{"compound": "GeAs", "system": "Al substituting for Ge (site 3 of 3) in a sheet, 8.33% Al", "method": "DFT-PBEsol", "calculated max. energy gap near EF [eV]": 1.335, "calculated E_LUMO − E_HOMO [eV]": 0.000}